Relaxed structures from a DFT study of a free-standing 0.89 nm thick (100) film of TaC (Fm-3m); 4 atomic layers

They can include metastable forms, forms that only their symmetry keeps from distorting, and reference structures, such as a clean host or a free molecule. Many lattices were held, and may come from another functional.

A film (4 C and 4 Ta atoms), relaxed in PBEsol:
8
Lattice="3.1587 0 0 0 3.1587 0 0 0 21.7" pbc="T T F"
C 0 0 7.474
Ta 1.579 1.579 7.658
C 1.579 1.579 9.696
Ta 0 0 9.808
Ta 1.579 1.579 11.892
C 0 0 12.004
Ta 0 0 14.042
C 1.579 1.579 14.226

A film (4 C and 4 Ta atoms), relaxed in r2SCAN:
8
Lattice="3.1587 0 0 0 3.1587 0 0 0 21.7" pbc="T T F"
C 0 0 7.446
Ta 1.579 1.579 7.638
C 1.579 1.579 9.677
Ta 0 0 9.816
Ta 1.579 1.579 11.884
C 0 0 12.023
Ta 0 0 14.062
C 1.579 1.579 14.254
